First-principles data

K3Ta2PbO9 (No. 164), neutral V_K defect (site 1 of 2), 30-atom simulation cell | r2SCAN meta-GGA | density of states within about 0.4 eV of the Fermi level: 0.548 states/eV per atom
Ti4TaV3C4 (R3m), neutral V vacancy, 24-atom cell | HISS | density of states within about 0.4 eV of the Fermi level: 0.437 states/eV per atom
HfTi2ZrO (No. 123) | HSE12s | density of states within about 0.4 eV of the Fermi level: 0.589 states/eV per atom
Sc10Ge4N3 (I4/mmm) | DFT-LDA | density of states within about 0.4 eV of the Fermi level: 0.611 states/eV per atom
Y2Ni4CuAs3 (No. 115), neutral Y_i defect, 30-atom simulation cell | DFT-LDA | density of states within about 0.4 eV of the Fermi level: 0.507 states/eV per atom
Ti3WAl2C2 (No. 156), neutral V_C defect (next to 6 Ti), 32-atom simulation cell | mBEEF | density of states within about 0.4 eV of the Fermi level: 0.467 states/eV per atom
ZrIr2Ni (No. 123) | DFT-LDA | density of states within about 0.4 eV of the Fermi level: 0.800 states/eV per atom
IrIn6 (No. 123), Cu_Ir defect, 1 of 4 replaced | SG4 | density of states within about 0.4 eV of the Fermi level: 0.481 states/eV per atom
fcc Ir (Fm-3m), Na substituting for Ir, 1 in 27 | HSE06 hybrid DFT | density of states within about 0.4 eV of the Fermi level: 0.693 states/eV per atom
Co3NiGe8 (No. 5) | SOGGA | density of states within about 0.4 eV of the Fermi level: 0.361 states/eV per atom
Zr2Ti3V3N4 (Pm), S substituting for N (next to 2 Ti and 4 V), 1 in 8 | r2SCAN meta-GGA | density of states within about 0.4 eV of the Fermi level: 0.626 states/eV per atom
Pd3AgSe6 (No. 146), neutral Se_Pd defect (site 2 of 3), 40-atom simulation cell | HSE06 hybrid DFT | density of states within about 0.4 eV of the Fermi level: 0.355 states/eV per atom